Computed values

SnGeSb4Te8, Bi incorporated on the Te sublattice (Bi_Te) (site 1 of 4) in a sheet, 1 in every 16 substituted
functional: r2SCAN
unit cell dimension a: 4.307 angstrom
unit cell dimension b: 7.494 angstrom
vertical distance between the top and bottom atoms: 10.92 angstrom
average of the 6 shortest interatomic distances from the doping site: 3.107 angstrom
relative change in area per atom: 0.283 %

CdHg3ZnSe5 [Imm2]
functional: LDA
calculated band gap: 0.00 eV

Lu2BiO2, thin film exposing the (101) face, ~7 Å thick, indexed on the ordered crystal's axes
functional: N12
N(E) within ~0.2 eV of EF: 0.204 states/eV per atom

Zr3Se, thin film exposing the (110) face, about 8 Å thick, with hafnium in place of the outermost zirconium
functional: BLYP
N(E) within ~0.2 eV of EF: 1.193 states/eV per atom

monoclinic Li3ScB2O6 [P21/c], F incorporated on the O sublattice (F_O) (site 3 of 3), 1 in every 24 substituted
functional: r2SCAN
unit cell dimension a: 4.769 angstrom
unit cell dimension b: 5.955 angstrom
length of lattice vector c: 9.442 angstrom
mean separation between the doped site and its nearest neighbour (NN): 1.461 angstrom
change in average atomic volume: 1.321 %

tetragonal BaIr2Sn2 [P4/nmm]
functional: r2SCAN+D3(BJ)-ATM
formation energy: -0.50 eV atom⁻¹

Zr3TiV8N4 [I4mm]
functional: PBEsol
formation energy: -0.96 eV atom⁻¹

cubic Sr2TiTaO6 [Fm-3m], neutral Sr vacancy (V_Sr), 30-atom supercell, elemental reference states
functional: r2SCAN
defect formation enthalpy ΔHf: 3.04 eV

Co4PtNi8 [C2/m], (100) surface, 3.9 Å film
functional: PBEsol
surface energy σ: 2.82 J m-2

β-Nb2C(10-10) [P-31m], 10.9 Å thick film
functional: HSE06
N(E) within ~0.2 eV of EF: 0.402 states/eV per atom

TaSn2Se6 [C2/m]
functional: r2SCAN+D3(BJ)
N(E) within ~0.2 eV of EF: 0.195 states/eV per atom

triclinic Zn2HgSe3 [P1]
functional: r2SCAN+D3(BJ)
remark: doubtful: the cell and its end members may not have kept one structure
enthalpy of mixing ΔH_mix from the P3221 end members HgSe and ZnSe: 33.37 meV per atom

Nb4AlC3 MAX phase
functional: LDA
N(E) within ~0.4 eV of EF: 0.313 states/eV per atom

hexagonal MgAgZn [P-6m2], Cd incorporated on the Zn sublattice (Cd_Zn), 1 in every 12 substituted
functional: BEEF-vdW
N(E) within ~0.4 eV of EF: 0.270 states/eV per atom

orthorhombic MgGaNO(100) [Pca21], 8.4 Å thick film
functional: SOGGA
remark: doubtful: it includes the strain energy of another functional's geometry
surface energy σ: 1.60 J m-2

Ni5Si, thin film exposing the (010) face, ≈11-Å-thick layer
functional: PBEsol
workfunction: 4.65 eV

tetragonal NpS2(001) [P4/nmm], 22.4 Å thick film
functional: LDA
net magnetic moment μ: 1.16 μB/atom

trigonal BaMg2P2O8 [P-3]
functional: PBEsol
elastic stiffness c33: 102.2 GPa
elastic stiffness c44: 21.41 GPa
ν (Hill average): 0.351
longitudinal sound speed in the polycrystalline material: 5.755 km/s
aggregate shear-wave velocity VS: 2.756 km/s
Debye temperature derived from elastic moduli: 372.0 K

Ta4W, thin film exposing the (100) face, film thickness ~7 Å, {210}-oriented with respect to the parent cubic axes, V in place of the outermost Ta
functional: PBEsol
workfunction: 4.10 eV

tetragonal Nb8Ru(101) [I4/mmm], 6.1 Å thick film
functional: PET-OMat-S (machine-learned potential)
surface energy σ: 2.40 J m-2

tetragonal LuGe2TaO8 [I-4], N incorporated on the O sublattice (N_O) (site 2 of 2), 1 in every 16 substituted
functional: vdW-DF-cx
remark: doubtful
calculated maximum bandgap in the neighbourhood of the Fermi energy: 2.035 eV

orthorhombic SrAu2SnS4(010) [I222], 19.0 Å thick film
functional: r2SCAN
surface energy σ: 0.38 J m-2

tetragonal V4CrMn [P4/mmm], neutral Cr on the vanadium site (Cr_V) (next to 4 Cr, 1 Mn and 9 V), 24-atom supercell, elemental reference states
functional: HSE06
remark: doubtful: it includes the strain energy of another functional's geometry
defect formation enthalpy ΔHf: 1.09 eV

TaTi3Mo5 [Cm]
functional: EAM (force field)
mean atomic volume: 16.4 Å3/atom

HfZr2Zn3 [P4/mmm], neutral O interstitial, 24-atom cell, from the pure elements
functional: LDA
remark: doubtful: it includes the strain energy of another functional's geometry
defect formation enthalpy ΔHf: -4.39 eV

Ti4Ga5Sn [P4/m]
functional: HSEsol
calculated band gap: 0.00 eV

rhombohedral YPt4Ga2Al [R-3m], In incorporated on the Al sublattice (In_Al), 1 in every 4 substituted
functional: r2SCAN
unit cell dimension a: 4.280 angstrom
length of lattice vector c: 25.96 angstrom
average of the 8 shortest interatomic distances from the doping site: 2.682 angstrom
change in average atomic volume: 1.647 %

tetragonal Bi2O2Te [I4/mmm], Rh incorporated on the Bi sublattice (Rh_Bi), 1 in every 10 substituted
functional: PBEsol
N(E) within ~0.4 eV of EF: 0.466 states/eV per atom
near-EF spin polarization: -11.62 %
M_tot per cell: 1.198 Bohr magnetons
maximum local spin moment: 0.518 Bohr magnetons

hexagonal Mg2PdGa3 [P63/mmc]
functional: r2SCAN+D3(BJ)
remark: doubtful: it includes the strain energy of another functional's geometry
formation energy: -0.40 eV atom⁻¹

trigonal GaAl3N2As2 [P3m1], Te incorporated on the As sublattice (Te_As) (next to 4 Al), 1 in every 8 substituted
functional: r2SCAN
N(E) within ~0.4 eV of EF: 0.066 states/eV per atom

CaGe2O5 [Pbam], Si substituting for O (site 3 of 4), 1 in 20
functional: PBEsol
energy of substitution: 4.50 eV

tetragonal Rh5Pt [P4/mmm]
functional: optB86b-vdW
remark: doubtful: it includes the strain energy of another functional's geometry
formation energy: -0.01 eV atom⁻¹